Relaxed structures from a DFT study of interstitial P in SiC (P63mc)

They can include metastable forms and reference structures, such as a clean host or a free molecule. Learned potentials proposed many of the starting structures, and made any amorphous part.

A periodic cell (C48PSi48, charge +5), relaxed in r2SCAN with forces of up to 0.12 eV/Å left:
97
Lattice="0 0 10.0772 9.2335 5.3309 0 0 10.6619 0" pbc="T T T"
Si 0 8.864 1.262
C -0.001 10.638 1.773
C 1.544 2.666 1.869
C 4.632 2.696 1.869
C 3.056 5.352 1.869
C 6.113 5.373 1.865
C 1.495 8.039 1.856
C 4.602 8.027 1.87
C 7.689 7.993 1.87
C 9.232 10.634 1.87
C 3.12 10.704 1.865
C 6.174 10.683 1.868
C 7.737 13.367 1.856
Si 3.095 1.816 2.522
Si 0 1.856 2.533
Si 1.545 4.437 2.526
Si 4.586 4.464 2.521
Si 3.117 7.098 2.53
Si 6.135 7.146 2.522
Si 4.643 9.795 2.521
Si 7.685 9.766 2.526
Si 6.113 12.429 2.529
Si 7.53 4.537 2.614
Si 1.7 9.873 2.614
Si 9.228 12.269 2.649
C 0 1.782 4.394
C 3.084 1.798 4.4
C 1.537 4.454 4.406
C 4.614 4.467 4.402
C 7.688 4.467 4.428
C 3.067 7.131 4.398
C 6.148 7.129 4.4
C 1.544 9.799 4.428
C 4.618 9.797 4.402
C 7.693 9.784 4.406
C 6.163 12.462 4.398
C 9.232 12.444 4.455
Si 0 0.03 5.03
Si 1.549 2.681 5.027
Si 4.614 2.693 5.028
Si 3.074 5.343 5.031
Si 6.125 5.371 5.047
Si 1.551 8.008 5.044
Si 4.618 8.023 5.027
Si 7.685 8.011 5.028
Si 3.109 10.703 5.047
Si 6.159 10.674 5.031
Si 7.681 13.339 5.044
Si -0.001 5.308 5.056
C 0.001 0.015 6.919
C 1.537 2.684 6.912
C 4.614 2.685 6.907
C -0.001 5.34 6.924
C 3.08 5.351 6.912
C 6.152 5.357 6.923
C 1.544 8.018 6.937
C 4.62 8.016 6.907
C 7.698 8.013 6.913
C 3.083 10.688 6.923
C 6.152 10.679 6.911
C 7.689 13.347 6.937
Si 1.547 0.918 7.497
Si 0.001 3.567 7.54
Si 3.078 3.573 7.531
Si 6.128 3.583 7.515
Si 1.543 6.217 7.516
Si 4.611 6.247 7.536
Si 7.69 6.247 7.499
Si 0 8.902 7.467
Si 3.107 8.915 7.516
Si 6.159 8.902 7.531
Si 7.69 11.546 7.516
Si 4.625 11.578 7.537
C 1.509 0.908 9.436
C 0.001 3.583 9.439
C 3.067 3.566 9.432
C 6.108 3.591 9.418
C 1.542 6.222 9.42
C 4.627 6.243 9.436
C 7.73 6.234 9.438
C 3.128 8.924 9.419
C 6.171 8.895 9.432
C 7.691 11.55 9.42
C 4.609 11.574 9.437
C -0.001 8.986 9.5
P 0.002 0.166 9.949
Si 1.71 7.946 9.936
Si 7.522 13.274 9.936
Si 1.531 2.726 10.068
Si 4.581 2.679 10.061
Si 0 5.346 10.059
Si 3.096 5.333 10.06
Si 6.135 5.348 10.062
Si 4.653 8.011 10.062
Si 7.704 8.054 10.069
Si 3.097 10.681 10.062
Si 6.137 10.661 10.059

A periodic cell (C48PSi48, charge +4, atomic moments summing to 0.3 μB), relaxed in r2SCAN with forces of up to 0.24 eV/Å left:
97
Lattice="0 0 10.0772 9.2335 5.3309 0 0 10.6619 0" pbc="T T T"
Si 0.006 8.833 1.257
C 9.229 15.973 1.771
C 1.548 2.671 1.871
C 4.632 2.699 1.868
C 0.002 5.302 1.873
C 3.063 5.35 1.871
C 6.115 5.38 1.865
C 1.527 8.037 1.867
C 4.606 8.031 1.868
C 7.688 8.002 1.872
C 3.116 10.709 1.864
C 6.173 10.683 1.869
C 7.716 13.37 1.861
Si 3.093 1.817 2.515
Si 1.548 4.436 2.521
Si 4.592 4.463 2.518
Si 3.116 7.104 2.52
Si 6.136 7.15 2.514
Si 9.231 7.183 2.516
Si 4.638 9.794 2.517
Si 7.684 9.767 2.521
Si 6.114 12.434 2.521
Si 7.528 4.521 2.608
Si -0.001 6.953 2.622
Si 1.702 9.846 2.607
C 3.082 1.798 4.398
C 1.536 4.454 4.402
C 4.613 4.464 4.399
C 7.688 4.466 4.428
C 3.066 7.128 4.396
C 6.148 7.126 4.397
C 9.231 7.111 4.388
C 1.538 9.799 4.427
C 4.616 9.794 4.4
C 7.693 9.784 4.402
C 9.23 12.44 4.439
C 6.163 12.459 4.396
Si 1.545 2.682 5.023
Si 4.615 2.691 5.025
Si 3.073 5.342 5.027
Si 6.126 5.367 5.044
Si 9.231 5.359 5.033
Si 1.546 8.007 5.039
Si 4.617 8.02 5.024
Si 7.685 8.011 5.024
Si 3.105 10.7 5.041
Si 6.158 10.673 5.027
Si 7.684 13.338 5.042
Si 9.231 10.641 5.052
C -0.001 0.017 6.927
C 1.535 2.682 6.91
C 4.615 2.684 6.907
C 0 5.34 6.921
C 3.08 5.349 6.908
C 6.152 5.356 6.921
C 1.541 8.016 6.935
C 4.617 8.015 6.906
C 7.697 8.013 6.911
C 3.08 10.687 6.919
C 6.153 10.68 6.907
C 7.693 13.347 6.937
Si 1.547 0.917 7.508
Si 0.001 3.568 7.545
Si 3.078 3.572 7.533
Si 6.133 3.582 7.522
Si 1.544 6.215 7.521
Si 4.61 6.245 7.538
Si 7.687 6.248 7.509
Si 0.002 8.904 7.49
Si 3.101 8.914 7.522
Si 6.156 8.904 7.532
Si 7.691 11.546 7.521
Si 4.623 11.575 7.537
C 1.517 0.921 9.44
C 0.002 3.583 9.443
C 3.076 3.568 9.432
C 6.122 3.591 9.424
C 1.55 6.208 9.42
C 4.628 6.243 9.435
C 7.718 6.253 9.44
C 3.115 8.92 9.422
C 6.163 8.902 9.431
C 7.689 11.543 9.42
C 4.607 11.574 9.435
C 0.004 8.999 9.512
P 9.231 5.535 9.969
Si 1.701 7.926 9.965
Si 7.538 13.263 9.962
Si 1.538 2.726 10.072
Si 4.589 2.679 10.061
Si 3.099 5.332 10.061
Si 0.002 5.352 10.061
Si 6.139 5.355 10.063
Si 4.646 8.012 10.062
Si 7.696 8.058 10.073
Si 3.09 10.683 10.063
Si 6.134 10.665 10.059

A periodic cell (C48PSi48, charge +3), relaxed in r2SCAN:
97
Lattice="0 0 10.0772 9.2335 5.3309 0 0 10.6619 0" pbc="T T T"
Si 1.549 2.728 0.002
Si 7.686 8.057 0.002
P 0 0.81 0.22
Si 0.001 9.006 1.077
C 1.477 8.065 1.824
C 7.757 13.394 1.824
C 1.581 2.709 1.891
C 4.632 2.704 1.865
C -0.001 5.334 1.868
C 3.067 5.367 1.864
C 6.13 5.371 1.873
C 4.602 8.034 1.865
C 7.655 8.038 1.89
C 0.003 10.623 1.91
C 3.104 10.702 1.873
C 6.166 10.699 1.863
Si 3.098 1.822 2.524
Si 0 1.879 2.468
Si 1.552 4.465 2.524
Si 4.594 4.473 2.516
Si 3.102 7.123 2.503
Si 6.133 7.152 2.523
Si 4.637 9.803 2.516
Si 7.678 9.796 2.523
Si 6.128 12.454 2.503
Si 7.556 4.516 2.619
Si 1.675 9.849 2.619
Si 9.231 12.353 2.588
C 3.084 1.795 4.405
C 1.537 4.461 4.404
C 4.614 4.464 4.399
C 7.687 4.464 4.44
C 3.062 7.135 4.383
C 6.147 7.126 4.404
C 9.232 7.125 4.375
C 1.544 9.794 4.44
C 4.617 9.796 4.399
C 7.694 9.793 4.404
C 6.169 12.467 4.384
C 9.232 12.454 4.425
Si 0 0.038 5.043
Si 1.54 2.68 5.025
Si 4.617 2.689 5.024
Si -0.001 5.325 5.039
Si 3.074 5.346 5.022
Si 1.544 8.006 5.05
Si 4.615 8.019 5.023
Si 7.693 8.012 5.025
Si 6.159 10.678 5.021
Si 7.689 13.337 5.05
Si 6.13 5.365 5.051
Si 3.103 10.696 5.051
C 0 0.002 6.934
C 1.538 2.669 6.914
C 4.619 2.673 6.904
C -0.001 5.335 6.908
C 3.087 5.339 6.9
C 6.157 5.346 6.925
C 1.539 8.001 6.93
C 4.615 8.003 6.904
C 7.695 8.001 6.914
C 3.077 10.676 6.926
C 6.146 10.669 6.9
C 7.693 13.332 6.93
Si 1.535 0.896 7.535
Si 0.001 3.561 7.537
Si 3.081 3.561 7.533
Si 6.141 3.567 7.523
Si 1.547 6.199 7.515
Si 4.616 6.231 7.54
Si 7.7 6.227 7.534
Si 0 8.89 7.544
Si 3.094 8.897 7.523
Si 6.153 8.892 7.533
Si 7.687 11.53 7.515
Si 4.618 11.562 7.54
C 1.558 0.916 9.444
C 0.001 3.579 9.426
C 3.094 3.559 9.43
C 6.139 3.553 9.422
C 1.574 6.14 9.412
C 4.638 6.22 9.439
C 7.677 6.248 9.441
C 0.002 8.665 9.428
C 3.096 8.883 9.422
C 6.14 8.891 9.43
C 7.66 11.472 9.413
C 4.6 11.553 9.439
Si 1.655 7.871 9.906
Si 7.579 13.203 9.906
Si -0.001 5.324 10.049
Si 4.596 2.662 10.054
Si 3.113 5.307 10.052
Si 6.159 5.324 10.061
Si 4.638 7.993 10.054
Si 6.119 10.638 10.052
Si 3.076 10.655 10.063

A periodic cell (C48PSi48, atomic moments summing to 0.5 μB), relaxed in r2SCAN with forces of up to 0.16 eV/Å left:
97
Lattice="0 0 10.0772 9.2335 5.3309 0 0 10.6619 0" pbc="T T T"
Si 1.556 2.673 0.025
Si 3.091 5.346 0.003
Si 1.539 8.004 0.042
Si 4.628 7.991 0.024
Si 7.71 7.994 0.021
Si 0.018 10.668 0.019
Si 3.09 10.657 0.024
Si 6.16 10.652 0.021
Si 9.225 10.663 0.042
Si 7.699 13.331 0.026
C 6.238 5.352 1.837
C 4.655 13.266 1.834
C 1.557 2.671 1.918
C 0.008 5.327 1.918
C 3.133 5.362 1.881
C 1.546 8.001 1.921
C 4.633 7.994 1.914
C 7.714 7.988 1.908
C 6.172 10.639 1.901
C 0.033 10.666 1.901
C 3.099 10.659 1.908
C 7.711 13.326 1.914
Si 4.769 4.377 2.381
Si 0.02 1.775 2.538
Si 0.01 7.1 2.545
Si 3.088 7.114 2.533
Si 6.173 7.098 2.525
Si 1.56 9.781 2.539
Si 4.63 9.767 2.539
Si 7.703 9.758 2.542
Si 6.184 12.408 2.529
Si 3.105 12.452 2.538
Si 7.737 15.104 2.538
Si 1.571 4.446 2.558
P 3.476 4.118 4.192
C 5.189 4.141 4.208
C 0.007 1.764 4.432
C 6.153 7.069 4.425
C 3.031 7.205 4.438
C 4.617 9.737 4.435
C 7.639 9.718 4.432
C 1.55 9.792 4.432
C 6.254 12.301 4.427
C 3.11 12.356 4.444
C 9.231 12.439 4.441
C 7.807 15.103 4.435
C 1.286 4.468 4.474
Si 1.525 2.656 5.078
Si 6.281 5.306 5.051
Si 4.624 7.974 5.062
Si 7.699 7.97 5.054
Si 1.498 8.056 5.065
Si 3.092 10.602 5.074
Si 6.154 10.579 5.065
Si 0.05 10.67 5.064
Si 9.084 10.676 5.091
Si 4.771 13.149 5.082
Si 7.719 13.324 5.053
Si 2.652 5.614 5.265
C 6.157 5.325 6.933
C 4.618 7.993 6.945
C 7.698 7.991 6.941
C 0.014 10.667 6.949
C 4.638 13.32 6.939
C 7.698 13.327 6.944
C 1.541 2.667 6.952
C 3.022 5.38 7.044
C 1.526 8.007 6.959
C 3.079 10.646 6.955
C 6.152 10.643 6.951
C 9.195 10.672 6.977
Si 3.08 3.559 7.555
Si 4.623 6.229 7.573
Si 7.71 6.222 7.57
Si 1.48 6.251 7.649
Si 3.078 8.877 7.591
Si 6.161 8.873 7.584
Si 9.229 8.888 7.586
Si 4.62 11.528 7.578
Si 1.55 11.55 7.587
Si 7.672 11.555 7.598
Si 6.171 14.215 7.571
Si 9.228 14.227 7.588
C 7.725 6.227 9.449
C 0.011 3.559 9.479
C 3.094 3.559 9.457
C 1.521 6.232 9.512
C 4.639 6.223 9.458
C 0.006 8.891 9.48
C 3.085 8.876 9.482
C 6.168 8.876 9.475
C 4.626 11.53 9.452
C 1.558 11.556 9.477
C 7.69 11.555 9.485
C 6.17 14.218 9.456
Si 6.192 5.342 10.054
Si 4.631 13.303 10.054

A periodic cell (C92PSi92, charge +5), relaxed in r2SCAN:
185
Lattice="1.5389 7.9964 10.0772 10.7724 7.9964 0 -9.2335 10.6619 0" pbc="T T T"
Si -1.537 2.713 0.006
Si 1.536 2.714 0.006
Si -3.07 5.33 0.001
Si 0 5.346 0.002
Si 3.068 5.334 0.001
Si -1.528 7.995 0.003
Si 1.542 7.995 0.004
Si 4.61 7.994 0
Si -3.075 10.658 0
Si -0.001 10.651 0.002
Si 3.079 10.653 0.001
Si 6.152 10.664 0
Si -4.618 13.332 -0.001
Si 1.54 16.843 1.28
C 1.539 18.614 1.79
C 1.542 2.652 1.886
C 0 5.326 1.89
C 3.08 5.324 1.889
C -4.623 8.002 1.883
C -1.542 7.992 1.889
C 1.535 7.99 1.891
C 4.606 7.994 1.887
C 7.65 8.02 1.878
C 0.001 10.649 1.888
C 9.23 10.649 1.886
C -6.111 10.684 1.878
C -3.064 10.665 1.885
C 3.077 10.651 1.888
C 6.143 10.668 1.886
C -4.604 13.334 1.886
C -1.523 13.329 1.881
C 1.539 13.281 1.882
C 4.603 13.331 1.882
C 7.692 13.321 1.888
C -3.067 15.999 1.883
C 0.042 16.016 1.866
C 3.037 16.015 1.866
Si -1.538 4.455 2.527
Si 1.538 4.455 2.526
Si -3.067 7.1 2.525
Si -0.002 7.106 2.52
Si 3.067 7.104 2.519
Si 6.112 7.109 2.532
Si -4.571 9.773 2.533
Si -1.532 9.763 2.522
Si 1.539 9.761 2.522
Si 4.61 9.768 2.523
Si 7.667 9.805 2.532
Si 10.771 9.853 2.546
Si -3.075 12.435 2.526
Si -0.012 12.399 2.533
Si 3.092 12.401 2.533
Si 6.158 12.438 2.525
Si -6.129 12.469 2.532
Si -4.621 15.105 2.526
Si -1.596 15.066 2.542
Si 4.678 15.067 2.544
Si -0.169 17.848 2.628
Si 3.248 17.847 2.63
Si 1.54 14.914 2.656
C 1.539 4.438 4.419
C -0.003 7.104 4.417
C 3.077 7.104 4.417
C -4.613 9.775 4.417
C -1.538 9.772 4.414
C 1.538 9.769 4.419
C 4.614 9.772 4.415
C 7.687 9.774 4.415
C -6.149 12.439 4.415
C -3.071 12.44 4.413
C 0.002 12.433 4.419
C 3.076 12.434 4.419
C 6.15 12.44 4.412
C 9.232 12.435 4.419
C -4.612 15.105 4.418
C -1.529 15.107 4.407
C 4.609 15.108 4.409
C 7.692 15.103 4.414
C -3.081 17.771 4.418
C -0.005 17.776 4.439
C 3.081 17.776 4.439
C 1.537 20.423 4.404
C 1.539 15.091 4.46
Si -0.003 5.33 5.026
Si -1.542 7.998 5.029
Si 1.536 7.992 5.015
Si 4.609 8.002 5.032
Si -3.068 10.663 5.041
Si -0.001 10.653 5.038
Si 3.076 10.655 5.038
Si 6.144 10.667 5.041
Si 9.219 10.664 5.038
Si -4.604 13.328 5.038
Si -1.535 13.316 5.046
Si 4.615 13.317 5.046
Si 7.687 13.327 5.035
Si -6.154 15.992 5.026
Si -3.08 15.996 5.04
Si 6.165 15.996 5.045
Si 3.088 21.323 5.033
Si 1.539 13.288 5.077
Si -0.012 15.983 5.068
Si 3.092 15.983 5.069
Si -1.57 18.677 5.067
Si 1.538 18.671 5.064
Si 4.649 18.674 5.067
C 1.538 7.99 6.934
C -3.077 10.663 6.927
C 0.002 10.662 6.931
C 3.076 10.663 6.932
C 6.154 10.664 6.927
C -4.612 13.323 6.923
C -1.535 13.328 6.928
C 1.54 13.324 6.943
C 4.614 13.328 6.927
C 7.687 13.324 6.921
C 10.768 13.323 6.944
C -6.151 15.988 6.944
C -3.068 15.989 6.922
C 0.002 15.993 6.932
C 3.08 15.993 6.933
C 6.154 15.992 6.927
C 9.231 15.996 6.928
C -4.616 18.662 6.93
C -1.542 18.658 6.937
C 1.538 18.655 6.93
C 4.619 18.657 6.935
C -0.002 21.317 6.92
C 3.076 21.313 6.918
Si -0.007 8.892 7.507
Si 3.081 8.893 7.509
Si 7.691 11.55 7.549
Si 9.207 14.223 7.52
Si -7.695 16.876 7.463
Si -4.592 16.887 7.522
Si 1.535 22.188 7.523
Si 4.621 22.187 7.523
Si -1.542 11.55 7.554
Si 1.538 11.552 7.56
Si 4.619 11.554 7.553
Si -3.073 14.21 7.552
Si -0.001 14.212 7.566
Si 3.08 14.214 7.567
Si 6.149 14.216 7.553
Si -1.535 16.881 7.561
Si 1.542 16.877 7.568
Si 4.621 16.879 7.565
Si 7.687 16.887 7.55
Si -0.002 19.544 7.559
Si 3.08 19.537 7.56
Si 6.161 19.543 7.558
Si -3.077 19.557 7.555
C 6.143 14.216 9.449
C 9.187 14.233 9.43
C -4.569 16.897 9.43
C 7.702 16.885 9.448
C -1.539 22.211 9.448
C 1.541 22.189 9.431
C 4.615 22.188 9.431
C 3.044 8.88 9.453
C -1.539 11.542 9.451
C 4.615 11.544 9.451
C 1.538 11.556 9.456
C -3.075 14.212 9.45
C -0.001 14.217 9.456
C 3.077 14.217 9.456
C -1.526 16.883 9.452
C 1.544 16.879 9.454
C 4.62 16.881 9.453
C 10.805 16.876 9.452
C -0.001 19.542 9.45
C 3.076 19.544 9.452
C 6.154 19.542 9.451
C -3.087 19.552 9.451
C 3.078 24.955 9.518
Si 1.371 23.915 9.946
Si 4.786 23.914 9.947
P 1.538 8.143 9.965
Si 7.649 13.317 10.071
Si -3.031 15.979 10.073
Si 9.204 15.995 10.074
Si -4.59 18.659 10.075
Si -0.023 21.3 10.071
Si 3.078 21.298 10.069
Si 6.18 21.3 10.072

A periodic cell (C92PSi92, charge +4, atomic moments summing to 0.3 μB), relaxed in r2SCAN with forces of up to 0.13 eV/Å left:
185
Lattice="1.5389 7.9964 10.0772 10.7724 7.9964 0 -9.2335 10.6619 0" pbc="T T T"
Si -1.541 2.715 0.009
Si 1.542 2.716 0.009
Si -3.073 5.334 0.002
Si 0.001 5.347 0.003
Si 3.073 5.339 0.002
Si -1.531 7.997 0.004
Si 1.542 7.997 0.005
Si 4.614 7.997 0.001
Si 7.675 8 0
Si -6.136 10.665 0.001
Si -3.078 10.658 0.001
Si -0.001 10.654 0.003
Si 3.078 10.656 0.002
Si 6.155 10.664 0.001
Si -4.618 13.334 0
Si 1.539 16.776 1.244
C 1.539 18.599 1.777
C 1.543 2.658 1.889
C 0 5.329 1.891
C 3.08 5.328 1.89
C -4.62 8.002 1.883
C -1.541 7.994 1.891
C 1.536 7.992 1.892
C 4.608 7.996 1.888
C 7.654 8.027 1.879
C -0.001 10.649 1.89
C -6.114 10.691 1.879
C -3.067 10.665 1.886
C 3.078 10.651 1.889
C 6.145 10.671 1.887
C 9.231 10.655 1.889
C -4.604 13.338 1.887
C -1.526 13.329 1.885
C 1.538 13.277 1.886
C 4.605 13.331 1.885
C 7.693 13.324 1.89
C -3.069 16.001 1.883
C 0.009 16.027 1.89
C 3.069 16.027 1.89
Si -1.537 4.455 2.528
Si 1.538 4.455 2.526
Si -3.069 7.102 2.524
Si -0.001 7.107 2.521
Si 3.07 7.107 2.52
Si 6.122 7.111 2.529
Si -4.58 9.775 2.531
Si -1.535 9.765 2.523
Si 1.539 9.763 2.523
Si 4.612 9.77 2.523
Si 7.671 9.805 2.527
Si 10.773 9.838 2.535
Si -3.075 12.436 2.525
Si -0.013 12.402 2.533
Si 3.091 12.404 2.534
Si 6.156 12.44 2.525
Si -6.131 12.47 2.527
Si -4.619 15.107 2.524
Si -1.588 15.077 2.54
Si 4.67 15.078 2.542
Si 1.539 14.925 2.634
Si -0.167 17.827 2.62
Si 3.246 17.828 2.621
C 1.539 4.44 4.42
C -0.002 7.105 4.419
C 3.078 7.105 4.418
C -4.615 9.775 4.417
C -1.538 9.772 4.416
C 1.539 9.771 4.421
C 4.615 9.773 4.416
C 7.688 9.775 4.413
C -6.149 12.44 4.413
C -3.072 12.44 4.413
C 0.002 12.434 4.421
C 3.077 12.435 4.421
C 6.152 12.441 4.414
C 9.233 12.437 4.42
C -4.613 15.106 4.418
C -1.531 15.105 4.41
C 4.611 15.107 4.412
C 7.693 15.104 4.415
C -3.078 17.771 4.418
C 0.001 17.779 4.439
C 3.077 17.778 4.439
C 1.538 20.423 4.401
C 1.54 15.088 4.452
Si -0.001 5.331 5.031
Si -1.541 7.998 5.031
Si 1.538 7.994 5.021
Si 4.612 8.002 5.034
Si -3.07 10.664 5.041
Si -0.001 10.655 5.039
Si 3.078 10.657 5.039
Si 6.147 10.667 5.041
Si 9.221 10.663 5.035
Si -4.605 13.328 5.037
Si -1.536 13.318 5.047
Si 4.616 13.32 5.047
Si 7.689 13.328 5.036
Si -6.154 15.993 5.03
Si -3.079 15.996 5.04
Si 6.163 15.996 5.044
Si 3.086 21.322 5.032
Si 1.539 13.293 5.074
Si -0.008 15.985 5.063
Si 3.089 15.985 5.064
Si -1.564 18.676 5.063
Si 1.539 18.672 5.065
Si 4.643 18.673 5.064
C 1.539 7.994 6.936
C -3.076 10.664 6.927
C 0.001 10.665 6.932
C 3.077 10.665 6.933
C 6.154 10.665 6.927
C -4.611 13.323 6.922
C -1.536 13.329 6.929
C 1.54 13.326 6.943
C 4.616 13.331 6.929
C 7.69 13.326 6.923
C 10.771 13.323 6.946
C -6.153 15.989 6.945
C -3.071 15.99 6.924
C 0.002 15.994 6.932
C 3.079 15.995 6.932
C 6.155 15.994 6.927
C 9.232 15.996 6.929
C -4.616 18.662 6.931
C -1.542 18.659 6.936
C 1.539 18.657 6.934
C 4.619 18.658 6.936
C -0.003 21.317 6.918
C 3.076 21.314 6.918
Si -0.006 8.894 7.516
Si 3.083 8.895 7.517
Si 9.212 14.222 7.531
Si -7.694 16.88 7.484
Si -4.596 16.887 7.532
Si 1.534 22.189 7.527
Si 4.622 22.188 7.527
Si -1.542 11.553 7.556
Si 1.539 11.554 7.563
Si 4.62 11.556 7.556
Si 7.692 11.55 7.55
Si -3.074 14.212 7.554
Si 0 14.214 7.567
Si 3.081 14.216 7.567
Si 6.152 14.218 7.556
Si -1.536 16.882 7.561
Si 1.541 16.88 7.568
Si 4.621 16.88 7.565
Si 7.689 16.887 7.552
Si -0.002 19.545 7.561
Si 3.08 19.54 7.565
Si 6.161 19.544 7.559
Si -3.077 19.556 7.557
C 9.201 14.229 9.435
C -4.583 16.894 9.436
C 7.705 16.884 9.449
C -1.539 22.212 9.448
C 1.532 22.177 9.429
C 4.623 22.177 9.429
C 3.053 8.899 9.457
C -1.541 11.551 9.452
C 1.539 11.56 9.458
C 4.619 11.553 9.452
C -3.076 14.214 9.451
C -0.001 14.219 9.457
C 3.078 14.219 9.457
C 6.149 14.22 9.451
C -1.531 16.883 9.453
C 1.543 16.88 9.455
C 4.62 16.882 9.454
C 10.798 16.895 9.456
C -0.004 19.54 9.453
C 3.076 19.548 9.457
C 6.156 19.539 9.453
C -3.088 19.552 9.451
C 3.079 24.989 9.507
P 1.539 8.163 9.97
Si 1.391 23.899 9.973
Si 4.765 23.899 9.974
Si 7.659 13.32 10.072
Si -3.042 15.983 10.074
Si -0.023 21.3 10.073
Si 3.078 21.314 10.075
Si 6.179 21.3 10.073

A periodic cell (C48PSi48, charge +5), relaxed in HSE06 with forces of up to 0.13 eV/Å left:
97
Lattice="0 0 10.0772 9.2335 5.3309 0 0 10.6619 0" pbc="T T T"
Si 0 8.86 1.27
C 0.002 10.628 1.784
C 1.542 2.662 1.87
C 4.629 2.7 1.866
C 3.054 5.356 1.864
C 6.109 5.374 1.863
C 1.497 8.039 1.856
C 4.604 8.032 1.865
C 7.69 7.991 1.869
C 9.232 10.636 1.87
C 3.123 10.707 1.862
C 6.175 10.686 1.864
C 7.735 13.368 1.857
Si 3.097 1.816 2.523
Si 1.546 4.436 2.521
Si 4.582 4.467 2.522
Si 3.123 7.101 2.529
Si 6.134 7.147 2.521
Si 9.231 7.183 2.535
Si 4.646 9.798 2.522
Si 7.683 9.766 2.521
Si 6.107 12.43 2.529
Si 7.52 4.536 2.618
Si 1.71 9.87 2.619
Si 9.229 12.272 2.647
C 3.08 1.798 4.401
C 1.535 4.454 4.401
C 4.613 4.466 4.402
C 7.691 4.468 4.432
C 3.067 7.133 4.397
C 6.151 7.129 4.4
C 9.232 7.112 4.396
C 1.54 9.8 4.432
C 4.619 9.798 4.401
C 7.697 9.786 4.401
C 6.166 12.463 4.398
C -0.001 7.115 4.454
Si 0 0.031 5.04
Si 1.547 2.684 5.028
Si 4.613 2.692 5.023
Si 3.072 5.344 5.026
Si 6.124 5.371 5.044
Si 1.552 8.009 5.046
Si 4.62 8.024 5.024
Si 7.685 8.015 5.026
Si 3.108 10.702 5.045
Si 6.161 10.674 5.027
Si 7.682 13.339 5.047
Si 0.001 5.31 5.056
C -0.001 0.013 6.931
C 1.535 2.681 6.913
C 4.615 2.683 6.904
C 0.001 5.34 6.924
C 3.08 5.347 6.908
C 6.154 5.356 6.921
C 1.542 8.016 6.939
C 4.62 8.014 6.904
C 7.698 8.013 6.912
C 3.079 10.688 6.922
C 6.155 10.681 6.908
C 7.692 13.348 6.94
Si 1.546 0.917 7.507
Si 0.001 3.566 7.541
Si 3.078 3.57 7.528
Si 6.129 3.583 7.514
Si 1.546 6.215 7.518
Si 4.61 6.244 7.533
Si 7.687 6.25 7.505
Si 0.002 8.899 7.476
Si 3.106 8.914 7.512
Si 6.157 8.903 7.527
Si 7.692 11.546 7.518
Si 4.625 11.575 7.533
C 1.502 0.902 9.445
C 0.002 3.579 9.441
C 3.068 3.565 9.429
C 6.107 3.594 9.418
C 1.542 6.22 9.421
C 4.628 6.242 9.432
C 7.732 6.236 9.441
C 3.128 8.926 9.416
C 6.169 8.899 9.428
C 4.609 11.575 9.432
C 7.694 11.551 9.422
C 0.001 8.985 9.512
Si 1.711 7.946 9.934
Si 7.522 13.276 9.935
P 9.231 5.492 9.961
Si 1.533 2.723 10.068
Si 4.582 2.678 10.058
Si 0 5.343 10.057
Si 3.097 5.332 10.055
Si 6.137 5.352 10.059
Si 4.653 8.009 10.057
Si 7.701 8.055 10.067
Si 3.098 10.684 10.059
Si 6.138 10.665 10.055

A periodic cell (C48PSi48, charge +4, net moment 1 μB), relaxed in HSE06 with forces of up to 0.18 eV/Å left:
97
Lattice="0 0 10.0772 9.2335 5.3309 0 0 10.6619 0" pbc="T T T"
Si 0.009 8.837 1.251
C 9.232 15.973 1.773
C 1.546 2.665 1.872
C 4.636 2.7 1.867
C 0.004 5.295 1.871
C 3.059 5.346 1.867
C 6.11 5.385 1.863
C 1.52 8.041 1.867
C 4.599 8.033 1.867
C 7.684 8.003 1.871
C 3.12 10.711 1.863
C 6.175 10.686 1.868
C 7.728 13.378 1.861
Si 3.098 1.82 2.516
Si 1.548 4.431 2.526
Si 4.59 4.464 2.519
Si 3.112 7.1 2.518
Si 6.131 7.154 2.516
Si 9.226 7.185 2.521
Si 4.642 9.797 2.518
Si 7.684 9.767 2.525
Si 6.121 12.438 2.519
Si 7.524 4.529 2.607
Si 0.001 6.941 2.63
Si 1.707 9.85 2.609
C 3.083 1.796 4.398
C 1.538 4.449 4.407
C 4.616 4.464 4.401
C 7.693 4.467 4.428
C 3.065 7.129 4.393
C 6.145 7.131 4.399
C 9.231 7.112 4.392
C 1.535 9.797 4.428
C 4.613 9.798 4.401
C 7.691 9.784 4.406
C 9.231 12.441 4.447
C 6.164 12.461 4.393
Si 1.547 2.677 5.027
Si 4.616 2.69 5.022
Si 0 5.309 5.05
Si 3.074 5.343 5.024
Si 6.129 5.37 5.039
Si 9.232 5.362 5.039
Si 1.548 8.006 5.043
Si 4.613 8.023 5.023
Si 7.685 8.011 5.024
Si 3.1 10.699 5.043
Si 6.156 10.676 5.025
Si 7.684 13.339 5.042
C 1.537 2.682 6.914
C 4.617 2.684 6.904
C 0 5.339 6.921
C 3.082 5.346 6.905
C 9.232 5.343 6.935
C 6.154 5.356 6.918
C 1.539 8.013 6.939
C 4.618 8.015 6.905
C 7.697 8.014 6.911
C 3.079 10.686 6.922
C 6.152 10.679 6.907
C 7.692 13.346 6.937
Si 1.545 0.917 7.512
Si 0.001 3.566 7.544
Si 3.08 3.571 7.533
Si 6.134 3.583 7.519
Si 1.546 6.213 7.519
Si 4.611 6.244 7.534
Si 7.687 6.25 7.51
Si 0 8.898 7.494
Si 3.1 8.91 7.519
Si 6.156 8.904 7.532
Si 7.69 11.546 7.519
Si 4.623 11.576 7.534
C 1.508 0.913 9.444
C 0.003 3.583 9.443
C 3.073 3.566 9.432
C 6.116 3.595 9.421
C 1.552 6.204 9.419
C 4.629 6.245 9.431
C 7.72 6.255 9.441
C 3.119 8.924 9.419
C 6.163 8.906 9.431
C 7.69 11.545 9.418
C 4.607 11.574 9.431
C 0.006 8.995 9.515
P 9.224 5.523 9.974
Si 1.707 7.924 9.959
Si 7.533 13.267 9.957
Si 1.536 2.72 10.071
Si 4.588 2.679 10.06
Si 3.103 5.331 10.057
Si 0.001 5.353 10.06
Si 6.141 5.357 10.062
Si 4.648 8.011 10.06
Si 7.696 8.06 10.071
Si 3.091 10.686 10.061
Si 6.136 10.67 10.058
